Calculated properties

## hexagonal GaIrHf (#189), 193Ir Mössbauer spectrum
DFT (r2SCAN) results
mean isomer shift against Ir metal: 0.77 mm/s

## rhombohedral Ir<sub>7</sub>Rh<sub>2</sub>Y<sub>3</sub> (#166), 193Ir Mössbauer spectrum
DFT (r2SCAN) results
mean isomer shift against Ir metal: 1.15 mm/s

## tetragonal ZnIr<sub>3</sub>Sr<sub>2</sub>Ge<sub>4</sub> (#115), 193Ir Mössbauer spectrum
DFT (r2SCAN) results
mean isomer shift against Ir metal: 0.49 mm/s

## orthorhombic Ir<sub>2</sub>CoMo (#38), 193Ir Mössbauer spectrum
DFT (r2SCAN) results
mean isomer shift against Ir metal: 0.95 mm/s

## Sc2Ir3Ga5 (Cmc21), 193Ir Mössbauer spectrum
DFT (r2SCAN) results
mean isomer shift against Ir metal: 0.92 mm/s

## tetragonal Ir<sub>3</sub>NiSr<sub>2</sub>Si<sub>4</sub> (#115), 193Ir Mössbauer spectrum
DFT (r2SCAN) results
mean isomer shift against Ir metal: 1.16 mm/s

## tetragonal ZnIr<sub>3</sub>La<sub>2</sub>Sb<sub>4</sub> (#115), 193Ir Mössbauer spectrum
DFT (r2SCAN) results
mean isomer shift against Ir metal: -0.37 mm/s

## Ir4Ga8B (I41/acd), 193Ir Mössbauer spectrum
DFT (r2SCAN) results
mean isomer shift against Ir metal: -0.22 mm/s

## orthorhombic SnIr<sub>5</sub>Hf<sub>2</sub> (#55), 193Ir Mössbauer spectrum
DFT (r2SCAN) results
mean isomer shift against Ir metal: 0.01 mm/s

## monoclinic Ga<sub>6</sub>CuIr<sub>5</sub> (#10), 193Ir Mössbauer spectrum
DFT (r2SCAN) results
mean isomer shift against Ir metal: -0.91 mm/s

## cubic Ir<sub>7</sub>Nb (#225), 193Ir Mössbauer spectrum
DFT (r2SCAN) results
mean isomer shift against Ir metal: 0.22 mm/s

## Ca2Ir4Ge3Si (P-4m2), 193Ir Mössbauer spectrum
DFT (r2SCAN) results
mean isomer shift against Ir metal: 0.33 mm/s

## rhombohedral Ir<sub>3</sub>Ti<sub>2</sub>Mg<sub>2</sub> (#166), 193Ir Mössbauer spectrum
DFT (r2SCAN) results
mean isomer shift against Ir metal: 1.24 mm/s

## Ir (P63/mmc), 193Ir Mössbauer spectrum
DFT (r2SCAN) results
mean isomer shift against Ir metal: -0.02 mm/s

## monoclinic Ir<sub>2</sub>Nb<sub>2</sub>GeSi (#6), 193Ir Mössbauer spectrum
DFT (r2SCAN) results
mean isomer shift against Ir metal: 1.38 mm/s

## orthorhombic GaIr<sub>4</sub>Mn<sub>3</sub> (#47), 193Ir Mössbauer spectrum
DFT (r2SCAN) results
mean isomer shift against Ir metal: -0.26 mm/s

## tetragonal Zn<sub>2</sub>Ir<sub>2</sub>CoFeNb<sub>2</sub> (#115), 193Ir Mössbauer spectrum
DFT (r2SCAN) results
mean isomer shift against Ir metal: 1.09 mm/s

## orthorhombic Ir<sub>5</sub>W<sub>3</sub> (#65), 193Ir Mössbauer spectrum
DFT (r2SCAN) results
mean isomer shift against Ir metal: 0.53 mm/s

## monoclinic Ir<sub>3</sub>La<sub>4</sub> (#12), 193Ir Mössbauer spectrum
DFT (r2SCAN) results
mean isomer shift against Ir metal: 2.76 mm/s

## tetragonal Ir<sub>6</sub>WSc (#123), 193Ir Mössbauer spectrum
DFT (r2SCAN) results
mean isomer shift against Ir metal: 0.55 mm/s

## monoclinic Ir<sub>3</sub>La<sub>6</sub>Ge (#11), 193Ir Mössbauer spectrum
DFT (r2SCAN) results
mean isomer shift against Ir metal: 3.48 mm/s

## orthorhombic Ir<sub>3</sub>Ge<sub>2</sub> (#63), 193Ir Mössbauer spectrum
DFT (r2SCAN) results
mean isomer shift against Ir metal: -1.12 mm/s

## orthorhombic PdIr<sub>5</sub>W<sub>2</sub> (#38), 193Ir Mössbauer spectrum
DFT (r2SCAN) results
mean isomer shift against Ir metal: 0.42 mm/s

## monoclinic IrCoZr<sub>2</sub>Sb<sub>2</sub> (#6), 193Ir Mössbauer spectrum
DFT (r2SCAN) results
mean isomer shift against Ir metal: 0.42 mm/s

## orthorhombic Ir<sub>6</sub>Fe<sub>5</sub>Cr (#71), 193Ir Mössbauer spectrum
DFT (r2SCAN) results
mean isomer shift against Ir metal: 0.55 mm/s

## monoclinic Ir<sub>4</sub>Rh<sub>2</sub>Fe<sub>3</sub> (#12), 193Ir Mössbauer spectrum
DFT (r2SCAN) results
mean isomer shift against Ir metal: 0.59 mm/s

## monoclinic Ir<sub>5</sub>Ni<sub>2</sub>La<sub>12</sub> (#12), 193Ir Mössbauer spectrum
DFT (r2SCAN) results
mean isomer shift against Ir metal: 2.98 mm/s

## monoclinic Al<sub>3</sub>Ir<sub>2</sub>La (#12), 193Ir Mössbauer spectrum
DFT (r2SCAN) results
mean isomer shift against Ir metal: 1.27 mm/s

## cubic Ir<sub>5</sub>AgS<sub>8</sub> (#216), 193Ir Mössbauer spectrum
DFT (r2SCAN) results
mean isomer shift against Ir metal: -0.54 mm/s

## monoclinic Ir<sub>3</sub>La<sub>6</sub>P (#11), 193Ir Mössbauer spectrum
DFT (r2SCAN) results
mean isomer shift against Ir metal: 3.54 mm/s

## La2TiIr3P4 (P-4m2), 193Ir Mössbauer spectrum
DFT (r2SCAN) results
mean isomer shift against Ir metal: 0.09 mm/s

## triclinic Ir<sub>3</sub>ZnSr<sub>4</sub>O<sub>12</sub> (#2), 193Ir Mössbauer spectrum
DFT (r2SCAN) results
mean isomer shift against Ir metal: -0.70 mm/s